Calculated properties

* Ca3MgS4 (space group P4/mmm, #123): r²SCAN √⟨u²⟩ per Cartesian component for Ca at 298 K 0.087 Å, √⟨u²⟩ per Cartesian component for Mg at 298 K 0.168 Å, √⟨u²⟩ per Cartesian component for S at 298 K 0.096 Å
* CdIn2SiAs4 (space group I-42m, #121): r2SCAN+rVV10 √⟨u²⟩ per Cartesian component for Cd at 298 K 0.126 Å, √⟨u²⟩ per Cartesian component for In at 298 K 0.110 Å, √⟨u²⟩ per Cartesian component for Si at 298 K 0.092 Å, √⟨u²⟩ per Cartesian component for As at 298 K 0.100 Å
* Cs2TcF6 (space group P-3m1, #164): r²SCAN √⟨u²⟩ per Cartesian component for Cs at 298 K 0.140 Å, √⟨u²⟩ per Cartesian component for Tc at 298 K 0.115 Å, √⟨u²⟩ per Cartesian component for F at 298 K 0.156 Å
* EuCdB5O10 (space group P21/c, #14): r²SCAN √⟨u²⟩ per Cartesian component for Eu at 298 K 0.074 Å, √⟨u²⟩ per Cartesian component for Cd at 298 K 0.079 Å, √⟨u²⟩ per Cartesian component for B at 298 K 0.070 Å, √⟨u²⟩ per Cartesian component for O at 298 K 0.078 Å
* CaFe4O6 (space group Cmcm, #63): r2SCAN+U √⟨u²⟩ per Cartesian component for Ca at 298 K 0.080 Å, √⟨u²⟩ per Cartesian component for Fe at 298 K 0.071 Å, √⟨u²⟩ per Cartesian component for O at 298 K 0.077 Å
* scandium tellurate (Sc2TeO6) (space group P321, #150): r²SCAN √⟨u²⟩ per Cartesian component for Sc at 298 K 0.067 Å, √⟨u²⟩ per Cartesian component for Te at 298 K 0.056 Å, √⟨u²⟩ per Cartesian component for O at 298 K 0.077 Å
* Ca2Cr2O7 (space group P-1): r2SCAN+U √⟨u²⟩ per Cartesian component for Ca at 298 K 0.099 Å, √⟨u²⟩ per Cartesian component for Cr at 298 K 0.074 Å, √⟨u²⟩ per Cartesian component for O at 298 K 0.103 Å
* Sc2(HPO3)3 (space group P63/m): r²SCAN √⟨u²⟩ per Cartesian component for Sc at 298 K 0.114 Å, √⟨u²⟩ per Cartesian component for H at 298 K 0.190 Å, √⟨u²⟩ per Cartesian component for P at 298 K 0.110 Å, √⟨u²⟩ per Cartesian component for O at 298 K 0.144 Å